Computed values

compound & space group & case & functional & remark & refractive index at 420 nm (for photon energies below the direct gap) & birefringence Δn at 420 nm for a photon energy below the direct gap \\
\hline
Cl2 Dy1 La1 O2 & No. 129 & gap: HSE06, wavelength: 420, thickness: 500 & r²SCAN+rVV10 with independent particles and HSE06's gap, at 420 nm & 4f levels left out & 2.04 & 0.030 \\